{"compound": "Y2TeS2", "space_group": "Immm", "system": "at 300 K", "method": "r2SCAN+rVV10", "lattice thermal conductivity (kL) [W/(m K)]": 4.8, "lattice contribution to thermal conductivity in the isotopically pure limit [W/(m K)]": 4.8, "lattice thermal conductivity including grain-boundary scattering (100 nm grains) [W/(m K)]": 3.3, "phonon thermal diffusivity Dph [mm²/s]": 3.7, "CV/V [MJ/(m³ K)]": 1.30, "heat-capacity-weighted mean anharmonic linewidth relative to frequency (%)": 5.7}
{"compound": "Ca₃InN₃", "space_group": "Cmcm", "system": "at 600 kelvin", "method": "DFT (r2SCAN)", "lattice thermal conductivity (kL) [W/(m K)]": 2.7, "lattice contribution to thermal conductivity in the isotopically pure limit [W/(m K)]": 2.7, "lattice thermal conductivity including grain-boundary scattering (100 nm grains) [W/(m K)]": 2.0, "phonon thermal diffusivity Dph [mm²/s]": 1.2, "CV/V [MJ/(m³ K)]": 2.32, "heat-capacity-weighted mean anharmonic linewidth relative to frequency (%)": 4.9}
{"compound": "Sr3TbRhO6", "space_group": "R-3c", "system": "at 300 K", "method": "DFT (r2SCAN)", "a-axis phonon thermal conductivity κph [W/(m K)]": 4.2, "κL,b [W/(m K)]": 4.2, "LTC along the c-axis [W/(m K)]": 7.4}
{"compound": "PbB₂O₃F₂", "space_group": "P31m", "system": "at 300 kelvin", "method": "DFT (r2SCAN)", "a-axis phonon thermal conductivity κph [W/(m K)]": 11, "κL,b [W/(m K)]": 11, "LTC along the c-axis [W/(m K)]": 4.1}
{"compound": "Co₂(TeO₃)F₂", "space_group": "Pnma", "system": "at 300 kelvin", "method": "r2SCAN+U", "lattice thermal conductivity (kL) [W/(m K)]": 4.2, "lattice contribution to thermal conductivity in the isotopically pure limit [W/(m K)]": 4.2, "lattice thermal conductivity including grain-boundary scattering (100 nm grains) [W/(m K)]": 3.1, "phonon thermal diffusivity Dph [mm²/s]": 1.6, "CV/V [MJ/(m³ K)]": 2.69, "heat-capacity-weighted mean anharmonic linewidth relative to frequency (%)": 2.3}
{"compound": "Cu₆WSiS₈", "space_group": "P6₃mc", "system": "at 300 kelvin", "method": "DFT (r2SCAN)", "a-axis phonon thermal conductivity κph [W/(m K)]": 5.7, "κL,b [W/(m K)]": 5.7, "LTC along the c-axis [W/(m K)]": 5.3}
{"compound": "P₂S₇", "space_group": "P2₁/c", "system": "at 300 kelvin", "method": "r2SCAN+rVV10", "lattice thermal conductivity (kL) [W/(m K)]": 0.83, "lattice contribution to thermal conductivity in the isotopically pure limit [W/(m K)]": 0.84, "lattice thermal conductivity including grain-boundary scattering (100 nm grains) [W/(m K)]": 0.75, "phonon thermal diffusivity Dph [mm²/s]": 0.59, "CV/V [MJ/(m³ K)]": 1.41, "heat-capacity-weighted mean anharmonic linewidth relative to frequency (%)": 2.5}
{"compound": "AlSnSbO6", "space_group": "P-31c", "system": "at 300 K", "method": "DFT (r2SCAN)", "a-axis phonon thermal conductivity κph [W/(m K)]": 24, "κL,b [W/(m K)]": 24, "LTC along the c-axis [W/(m K)]": 26}
{"compound": "BiMnInO₆", "space_group": "P3̄1c", "system": "at 600 kelvin", "method": "r2SCAN+U", "lattice thermal conductivity (kL) [W/(m K)]": 4.8, "lattice contribution to thermal conductivity in the isotopically pure limit [W/(m K)]": 4.8, "lattice thermal conductivity including grain-boundary scattering (100 nm grains) [W/(m K)]": 3.4, "phonon thermal diffusivity Dph [mm²/s]": 1.5, "CV/V [MJ/(m³ K)]": 3.23, "heat-capacity-weighted mean anharmonic linewidth relative to frequency (%)": 2.5}
{"compound": "Ba2ScSbO6", "space_group": "Fm-3m", "system": "at 600 K", "method": "DFT (r2SCAN)", "lattice thermal conductivity (kL) [W/(m K)]": 4.4, "lattice contribution to thermal conductivity in the isotopically pure limit [W/(m K)]": 4.4, "lattice thermal conductivity including grain-boundary scattering (100 nm grains) [W/(m K)]": 3.3, "phonon thermal diffusivity Dph [mm²/s]": 1.6, "CV/V [MJ/(m³ K)]": 2.81, "heat-capacity-weighted mean anharmonic linewidth relative to frequency (%)": 3.4}
{"compound": "CaSnSe₃", "space_group": "R3̄", "system": "at 300 kelvin", "method": "r2SCAN+rVV10", "lattice thermal conductivity (kL) [W/(m K)]": 2.3, "lattice contribution to thermal conductivity in the isotopically pure limit [W/(m K)]": 2.3, "lattice thermal conductivity including grain-boundary scattering (100 nm grains) [W/(m K)]": 1.6, "phonon thermal diffusivity Dph [mm²/s]": 1.6, "CV/V [MJ/(m³ K)]": 1.45, "heat-capacity-weighted mean anharmonic linewidth relative to frequency (%)": 2.4}
{"compound": "BaCaAg₂As₂", "space_group": "P3̄m1", "system": "at 300 kelvin", "method": "r2SCAN+rVV10", "lattice thermal conductivity (kL) [W/(m K)]": 2.0, "lattice contribution to thermal conductivity in the isotopically pure limit [W/(m K)]": 2.0, "lattice thermal conductivity including grain-boundary scattering (100 nm grains) [W/(m K)]": 1.5, "phonon thermal diffusivity Dph [mm²/s]": 1.2, "CV/V [MJ/(m³ K)]": 1.65, "heat-capacity-weighted mean anharmonic linewidth relative to frequency (%)": 2.8}